Calculated properties

Pnma LaGaO3(100) on F-43m CdTe(110) was studied in r²SCAN+rVV10 with HSE06 band edges, where its valence offset (film less substrate) equals -2.42 eV and its conduction offset (film less substrate) equals 1.79 eV.
Within r²SCAN+rVV10, rhombohedral Y2C(0001) covered by A15 W(111) is found to have a work of separation of 3.32 J/m², a shortest distance across of 3.14 Å and a contact potential of 0.47 eV.
Zn0.875Cd0.125Se0.3125Te0.6875/In0.4375Al0.4375Ga0.125As0.375P0.125Sb0.5 on ZnTe(110) was studied in HSE06+SOC (remark: this method failed a lab check: barrier for electrons), where its electron barrier from the first layer into the second equals -0.168 eV.
CsCl-type VTc(111) covered by MgCu2-type ScNi2(111) was studied in r²SCAN+rVV10, where its work of separation equals 4.15 J/m², its shortest distance across equals 2.28 Å and its contact potential equals 0.75 eV.
cubic BaSnO3(100) covered by rhombohedral NaYS2(10-14) was studied in r²SCAN+rVV10, where its work of separation equals 2.04 J/m², its shortest distance across equals 2.44 Å and its interface dipole equals 0.52 eV.
C49-TiSi2 on Si(001), with segregated In was studied in r²SCAN with HSE06 band edges (remark: this method failed its lab check), where its electron barrier equals 0.64 eV and its hole barrier equals 0.48 eV.
Within r²SCAN+rVV10, bixbyite Dy2O3(110) covered by H-phase Ti2AlN(0001) (remark: this method failed a lab check: work of separation) is found to have a work of separation of 1.87 J/m².
Within r²SCAN+rVV10, α-Li3N(11-20) covered by orthorhombic Ag3Sn(100) is found to have a shortest distance across of 2.19 Å and an interface dipole of 1.55 eV.
Ti(0001) in contact with CoSi(001) was studied in r²SCAN+rVV10 (remark: this method failed its lab check), where its work of separation equals 4.50 J/m², its work of adhesion (at most twice the metal's surface energy) equals 4.50 J/m² and its contact angle equals 29 degrees.
Within r²SCAN+rVV10 with HSE06 band edges, cubic SiGe(110) grown on hexagonal LiO(11-20) is found to have a valence offset (film less substrate) of 3.42 eV and a conduction offset (film less substrate) of 0.06 eV.
orthorhombic SrZrO3(010) covered by tetragonal AgLaOS(001) was studied in r²SCAN+rVV10, where its work of separation equals 1.40 J/m², its shortest distance across equals 2.31 Å and its interface dipole equals -0.22 eV.
the interface of β-Al1.25In0.25Ga0.5O3 with β-(Al0.75Ga0.25)2O3, pseudomorphic on β-(Al0.75Ga0.25)2O3(001) was studied in a dielectric-dependent hybrid+SOC, where its electron barrier from the first layer into the second equals 0.761 eV, its computed first layer's gap equals 6.086 eV and its computed second layer's gap equals 7.041 eV.
bixbyite Gd2O3(110) covered by hexagonal Cd(0001) was studied in r²SCAN+rVV10 (remark: this method failed a lab check: work of separation), where its work of separation equals 0.78 J/m².
matlockite-type BaHCl(001) covered by hexagonal Ti2AlC(0001) was studied in r²SCAN+rVV10, where its shortest distance across equals 2.45 Å and its interface dipole equals 2.28 eV.
the interface of AlGaSb (Al content 68.75%) with Al0.4375Ga0.5625As0.0625Sb0.9375, pseudomorphic on AlSb(001) was studied in HSE06+SOC, where its electron barrier from the first layer into the second equals -0.240 eV, its hole barrier from the first layer into the second equals -0.117 eV, its computed first layer's gap equals 1.348 eV and its computed second layer's gap equals 0.991 eV.
orthorhombic Pd3B(110) covered by MgCu2-type ScNi2(100) was studied in r²SCAN+rVV10, where its work of separation equals 4.38 J/m², its shortest distance across equals 1.98 Å and its contact potential equals -1.63 eV.
Within r²SCAN+rVV10 with HSE06 band edges, B3 AlSb(110) grown on cubic GaSb(110) is found to have a valence offset (film less substrate) of -0.49 eV. Measurements on the interface of GaSb with AlSb find a valence band offset of 0.4 eV (GaSb's edge is the higher, superlattice).
a-ZrO2 covered by crystalline NbTi, with 7 interfacial O atoms per nm² was studied in r²SCAN with HSE06 band edges (remark: a learned potential made the glass; doubtful), where its hole barrier equals 4.147 eV.
Within dielectric-dependent PBE0, SiGe with an a-Y0.8Al0.2O1.5 overlayer (remark: a learned potential made the glass; this method failed its lab check) is found to have a computed insulator gap of 6.095 eV.
the interface of SiGe (Ge content 93.75%) with SiGe (Ge content 53.125%), pseudomorphic on Si0.25Ge0.75(001) was studied in HSE06+SOC, where its electron barrier from the first layer into the second equals -0.272 eV, its hole barrier from the first layer into the second equals 0.330 eV, its computed first layer's gap equals 0.778 eV and its computed second layer's gap equals 0.836 eV.
the GaAs(100)–Zr interface was studied in r²SCAN with HSE06 band edges (remark: this method failed a lab check: a barrier's change between two contacts on one III–V crystal; this method failed a lab check: a barrier's change between two nitrides or other such compounds on Si or Ge), where its electron barrier equals 0.02 eV and its hole barrier equals 1.20 eV. When Zr on GaAs is measured, the Schottky barrier for electrons is 0.77 eV (film, 1e+16 carriers per cm³, MOCVD-grown GaAs, metal deposited in UHV, I-V).
Within DFT-r2SCAN, Te substituting for Ge or Si at the PtSi(110)/Si0.5Ge0.5(111) interface (2D concentration of 0.63×10¹⁴ atoms per cm²) (remark: a nearly equal site gives another shift; the reference site may not be converged; an idealized interface; this method failed its lab check) is found to have a segregation energy (from the interior of Si0.5Ge0.5) of -1.84 eV and a segregation energy (from the interior of PtSi) of -2.72 eV.
hexagonal K3As(10-11) covered by tetragonal BaMoO4(001) was studied in r²SCAN+rVV10, where its work of separation equals 0.42 J/m², its shortest distance across equals 2.58 Å and its interface dipole equals 0.90 eV.
Within DFT-r2SCAN, the AlN(000-1)–W2B interface is found to have an interface energy of 3.20 J/m².
rhombohedral Bi4Te3(10-11) covered by orthorhombic LaRh(010) was studied in r²SCAN+rVV10, where its shortest distance across equals 2.67 Å and its interface dipole equals -1.72 eV.
Within r²SCAN with hybrid band edges, amorphous Dy0.7Ga0.3O0.91N0.39 on GaN (remark: a learned potential made the glass; this method failed a lab check: barrier for electrons; 4f levels left out) is found to have an electron barrier of 1.016 eV.
Within r²SCAN+rVV10, bilayer SiH is found to have a work of separation of 0.127 J/m², a shear stiffness of 16.0 GPa/nm and a gap between the layers' outermost nuclei of 1.345 Å.
Fm-3m YB12(110) on R-3m NaInS2(10-14) was studied in r²SCAN+rVV10, where its shortest distance across equals 1.95 Å and its interface dipole equals 0.21 eV.
Within r²SCAN+rVV10, Im-3m Mo(110) on P63/mmc CaIn2P2(0001) (remark: this method failed a lab check: work of separation) is found to have a work of separation of 2.52 J/m².
Within r²SCAN+rVV10, tetragonal Na2HgO2(001) covered by orthorhombic RbO(011) is found to have a work of separation of 0.24 J/m², a shortest distance across of 2.95 Å and an interface dipole of -0.31 eV.
orthorhombic Si2N2O(100) covered by hexagonal Cr2AlC(0001) was studied in r²SCAN+rVV10, where its shortest distance across equals 1.98 Å.
Within r²SCAN+rVV10 with HSE06 band edges, Al(001) in contact with bixbyite-type In2O3(110) is found to have an electron barrier of -0.53 eV.